DFT results

[r2SCAN+rVV10] Pt2GeS6 (space group P-31m), temperature: 300: lattice thermal conductivity κ_L in the c direction at 300 K from the phonon BTE with the r2SCAN functional = 2.45 W m⁻¹ K⁻¹
[DFT (r2SCAN)] NaBaBr3 (space group Pnma), temperature: 300: lattice thermal conductivity κ_L in the c direction at 300 K from the phonon BTE with the r2SCAN functional = 0.36 W m⁻¹ K⁻¹
[DFT (r2SCAN)] Hf2BiLaO7 (space group P43), temperature: 300: lattice thermal conductivity κ_L in the c direction at 300 K from the phonon BTE with the r2SCAN functional = 1.11 W m⁻¹ K⁻¹
[DFT (r2SCAN)] CuLi2Sb (space group F-43m), temperature: 300: lattice thermal conductivity κ_L in the c direction at 300 K from the phonon BTE with the r2SCAN functional = 3.90 W m⁻¹ K⁻¹
[DFT (r2SCAN)] MgTeO4 (space group Cmmm), temperature: 300, grain: 20: lattice thermal conductivity κ_L in the c direction at 300 K from the phonon BTE with the r2SCAN functional = 49.93 W m⁻¹ K⁻¹
[DFT (r2SCAN)] InPdZrLi (space group F-43m), temperature: 300: lattice thermal conductivity κ_L in the c direction at 300 K from the phonon BTE with the r2SCAN functional = 9.94 W m⁻¹ K⁻¹
[r2SCAN+rVV10] Zn2PI (space group Pna21), temperature: 300: lattice thermal conductivity κ_L in the c direction at 300 K from the phonon BTE with the r2SCAN functional = 1.13 W m⁻¹ K⁻¹
[DFT (r2SCAN)] chalcopyrite cadmium silicon diarsenide, temperature: 300, grain: 50: lattice thermal conductivity κ_L in the c direction at 300 K from the phonon BTE with the r2SCAN functional = 7.16 W m⁻¹ K⁻¹, κ_L/κ_L,bulk for a grain size of 50 nm (r2SCAN, 300 K) = 31 %
[r2SCAN+rVV10] Cs2RbAsTe3 (space group C2/c), temperature: 300: lattice thermal conductivity κ_L in the c direction at 300 K from the phonon BTE with the r2SCAN functional = 0.31 W m⁻¹ K⁻¹
[r2SCAN+rVV10] AuAlSnTe4 (space group I-4), temperature: 300: lattice thermal conductivity κ_L in the c direction at 300 K from the phonon BTE with the r2SCAN functional = 0.83 W m⁻¹ K⁻¹
[DFT (r2SCAN)] Sn3HfO8 (space group Pmmm), temperature: 300, grain: 20: lattice thermal conductivity κ_L in the c direction at 300 K from the phonon BTE with the r2SCAN functional = 44.36 W m⁻¹ K⁻¹
[DFT (r2SCAN)] CePbTeO6 (space group P212121), temperature: 300: lattice thermal conductivity κ_L in the c direction at 300 K from the phonon BTE with the r2SCAN functional = 1.67 W m⁻¹ K⁻¹
[r2SCAN+rVV10] Se2S (space group P21/c), temperature: 300: lattice thermal conductivity κ_L in the c direction at 300 K from the phonon BTE with the r2SCAN functional = 0.60 W m⁻¹ K⁻¹
[r2SCAN+rVV10] Te8S (space group C2), temperature: 300: lattice thermal conductivity κ_L in the c direction at 300 K from the phonon BTE with the r2SCAN functional = 1.55 W m⁻¹ K⁻¹
[DFT (r2SCAN)] beryllium aluminium oxide (space group Pnma), temperature: 300: lattice thermal conductivity κ_L in the c direction at 300 K from the phonon BTE with the r2SCAN functional = 34.84 W m⁻¹ K⁻¹; vs experimental value: thermal conductivity 0.23 W/(cm K) (alexandrite, 300 K)
[r2SCAN+rVV10] Ga2Te5 (space group I4/m), temperature: 300: lattice thermal conductivity κ_L in the c direction at 300 K from the phonon BTE with the r2SCAN functional = 4.22 W m⁻¹ K⁻¹